First-principles data

| Crystal | Case | Theory | Remark | Result |
|---|---|---|---|---|
| AsGa | O-for-As substitution next to a Zn-for-Ga substitution, charge 0, C3v symmetry, local vibrational mode: the 2nd highest of 2 | RPBE at r²SCAN's lattice | may lie within the host's longitudinal optical band | harmonic mode frequency ω (64-site supercell, Brillouin zone sampled at one point) 282 1/cm |
| hydroxylated m-HfO₂(1̄11) with 2.3 terminal and 2.3 bridging OH groups per nm² | loss peak (mostly the O-H stretch of OH bonded to Hf) in the infrared difference spectrum (after less before, reacting groups only, field normal to the surface, 20 cm-1 line width) of the step O-H* + Si2Cl6 → O-Si(SiCl3)Cl2* + HCl (SiCl3 = trichlorosilyl), 1.3 nm² per periodic cell | r²SCAN+rVV10 | such values missed their lab check in r2SCAN+rVV10; the product may have lower forms | vibrational frequency in the harmonic approximation 3809 1/cm |
| bare Co(0001) | band of the skeletal bend at CH bonded to two C and Co (mixed with the Co-C stretch of CH bonded to two C and Co; the lower in wavenumber of 2 such; one mode per cell) at the reacting site after the step aniline → NHPh* + H* (aniline dissociates at a bond to H), 0.8 nm² cell | r²SCAN+rVV10 | such values missed their lab check in r2SCAN+rVV10; the product may have lower forms | vibrational frequency in the harmonic approximation 492 1/cm; harmonic frequency with H replaced by D 457 1/cm |
| SiO₂ (amorphous, surface OH: 4.1 nm⁻²) | band of the Hf-N stretch of N bonded to two C and Hf (one mode per cell) at the reacting site after the step (O)2Hf(NEtMe)2* + H2O → (O)2Hf(NEtMe)(OH)* + HNEtMe (earlier: Hf(NEtMe)4 binds at O-H and loses NEtMe as HNEtMe, then the grafted group loses NEtMe as HNEtMe to another O-H), 1.5 nm² per periodic cell | PBEsol | such values missed their lab check in r2SCAN+rVV10; one small patch, and a learned potential made the glass; the product may have lower forms; less sure, as it couples to atoms that were held | vibrational frequency in the harmonic approximation 568 1/cm |
| clean (110) surface of molybdenum | band of the Mo-F stretch of F bonded to Mo and W (one mode per cell) at the reacting site after the step WF5* → WF4* + F* (earlier: WF6 dissociates at its bond to F), 1.1 nm² per periodic cell | r²SCAN+rVV10 | such values missed their lab check in r2SCAN+rVV10; other bonds also changed, which the equation doesn't show; the product may have lower forms | vibrational frequency in the harmonic approximation 364 1/cm |
| Si(100)-(2×1) with the dangling bond of each dimer atom saturated by H | band of the skeletal bend at CH bonded to two C (mixed with the C-C stretch of CH bonded to two C; 2 modes per cell) at the reacting site after the step Si-H* + SiPh(OMe)3 → Si-SiPh(OMe)2* + MeOH, 1.2 nm² per periodic cell | PBEsol | the product may have lower forms | harmonic vibrational frequency (intensity-weighted average) 1014 1/cm |
| GaN | B-for-Ga substitution next to a vacancy on the N sublattice, charge +3, Cs symmetry, local vibrational mode: the 2nd highest of 9 | PBEsol at r²SCAN's lattice | - | vibrational frequency in the harmonic approximation 931 1/cm |
| cubic O₃Y₂ | Zr-for-Y substitution next to the H interstitial, charge -1, C1 symmetry, local vibrational mode: the highest of 3 | HSE06 at r²SCAN's lattice | - | vibrational frequency in the harmonic approximation 1180 1/cm |
| OH/H-terminated Ge(100)-(2×1) (one of each per dimer, all OH on the same side of the dimer row) | band of the antisymmetric Si-C stretch of CH3 bonded to Si (mixed with the rock of CH3 bonded to Si; one mode per cell) at the reacting site after the step O-H* + SiMe3(NMe2) → O-SiMe3* + HNMe2, 1.3 nm² per periodic cell | r²SCAN+rVV10 | the product may have lower forms | vibrational frequency in the harmonic approximation 689 1/cm; harmonic frequency with H replaced by D 555 1/cm |
| hydroxyl-terminated α-Al₂O₃(0001) (15.3 μ-OH/nm²) | band of the O-H stretch of weakly hydrogen-bonded OH bonded to two Al (the higher in wavenumber of 2 such; 2 modes per cell) at the reacting site after the step Ru(chd)(CO)3 → Ru(chd)(CO)2* + CO (chd = 1,3-cyclohexadiene), 1.4 nm² per periodic cell | r²SCAN+rVV10 | such values missed their lab check in r2SCAN+rVV10; the product may have lower forms | harmonic vibrational frequency (intensity-weighted average) 3861 1/cm; harmonic frequency with H replaced by D 2810 1/cm |
| bare Ru(0001) | band of the antisymmetric deformation of CH3 bonded to C (the higher in wavenumber of 2 such; 3 modes per cell) at the reacting site after the step AlMe2(OiPr) → AlMe(OiPr)* + Me*, 1.0 nm² cell | r²SCAN+rVV10 | such values missed their lab check in r2SCAN+rVV10; the product may have lower forms | harmonic vibrational frequency (intensity-weighted average) 1464 1/cm; harmonic frequency with H replaced by D 1056 1/cm |
| pristine m-WO₃(001) surface | band of the antisymmetric Hf-Cl stretch of Cl bonded to Hf (one mode per cell) at the reacting site after the step HfCl4 → HfCl3* + Cl*, 1.1 nm² per periodic cell | rev-vdW-DF2 | such values missed their lab check in r2SCAN+rVV10; the product may have lower forms | vibrational frequency in the harmonic approximation 389 1/cm |
| β-Si3N4(0001) with 6.0 NH2 and 6.0 NH per nm² | band of the symmetric Si-N stretch of NH bonded to two Si (mixed with the motion of the slab's own bonds; bend of SiH bonded to two Cl and N; one mode per cell) at the reacting site after the step N-H* + SiHCl3 → N-SiHCl2* + HCl, 1.5 nm² cell | r²SCAN+rVV10 | such values missed their lab check in r2SCAN+rVV10; the product may have lower forms; less sure, as it couples to atoms that were held | vibrational frequency in the harmonic approximation 776 1/cm |
| AlAs | C-for-As substitution next to the H interstitial, charge -2, C2v symmetry, local vibrational mode: the 3rd highest of 14, a bend or wag of H across its bonds to Al and Al | PBEsol at r²SCAN's lattice | - | harmonic mode frequency ω (64-site supercell, Brillouin zone sampled at one point) 756 1/cm |
| bare In₂O₃(111) in the bixbyite structure | band of the Mo-Cl stretch of Cl bonded to Mo (one mode per cell) at the reacting site after the step MoO2Cl2 → MoO2Cl* + Cl*, 1.8 nm² per periodic cell | PBEsol | such values missed their lab check in r2SCAN+rVV10; other bonds also changed, which the equation doesn't show; the product may have lower forms | vibrational frequency in the harmonic approximation 450 1/cm |
| OZn | N-for-O substitution next to a Si-for-Zn substitution, charge +1, Cs symmetry, local vibrational mode: the 10th highest of 10, in a phonon gap | r2SCAN | its lab check passed, but had no case like this | vibrational frequency in the harmonic approximation 301 1/cm; harmonic frequency with the defect's ²⁸Si replaced by ³⁰Si 299 1/cm; harmonic wavenumber after ¹⁴N → ¹⁵N isotopic substitution at the defect N atom 300 1/cm |